Simulation summary

formula, symmetry, functional, remark, formation enthalpy [eV/atom]
Ag2Cd2Pt, Cm, DFT (LDA), doubtful: it includes the strain energy of another functional's geometry, -0.12
Rb2AuCuTe2, C2/m, DFT (LDA), -, -0.47
GaIn3BP5, R3m, DFT (r2SCAN), -, -0.16
Ni3Co3PtMn, Amm2, PET-OMat-S (machine-learned potential), -, -0.04
PdMoB2, Pnma, DFT (r2SCAN), -, -0.23
Cd3ZnSTe3, P3m1, DFT (r2SCAN), -, -0.53
PtTe, P42/m, AM05, doubtful: it includes the strain energy of another functional's geometry, -0.23
Cu8Sn3, C2/m, hybrid DFT (HSE06), -, 0.01
C10H12Cl2AgN4O2, P-1, HSE06+D3(BJ), doubtful: it includes the strain energy of another functional's geometry, -0.16
Al4B2P5Sb, P3m1, DFT (r2SCAN), -, -0.24
In2Ag6Au3, C2/m, rVV10, doubtful: it includes the strain energy of another functional's geometry, -0.06
Pt5FeV2, P-4m2, MACE-MPA-0 (machine-learned potential), -, -0.44
Cu2CdSnSeTe3, Cm, DFT (LDA), doubtful: it includes the strain energy of another functional's geometry, -0.05
CdK2GeSe3S, Cmc21, PET-OMat-S (machine-learned potential), -, -0.82
Al2Ir3Mn, P-3m1, DFT (PBEsol), -, -0.69
ZrPb2O2Se2, I4/mmm, DFT (LDA), -, -1.75